Computed values

r2SCAN gives Zr3Fe2Co (Cmmm, orthorhombic) a NN Zr–Fe separation of 2.76 angstrom and a NN Zr–Co separation of 2.77 angstrom.
r²SCAN+rVV10 shifted to the HSE06 gap predicts that Cd(H2PO4)2·2H2O (P21/c, monoclinic) has a n(589 nm) for E ⊥ bc of 1.54, a RI at 589 nm (along b) of 1.58 and a refractive index along the c axis at 589 nm of 1.59.